DFT results

8-formula-unit anatase TiO2 cell containing 1 Y_Ti and 1 F_O, fully optimized lattice, most stable atomic arrangement found by HSE06 on r²SCAN+rVV10 geometries (remark: the same calculation in r2SCAN+rVV10 missed its lab check; these methods wrongly put other TiO2 phases below rutile) -> E − E_rutile -109.9 meV per formula unit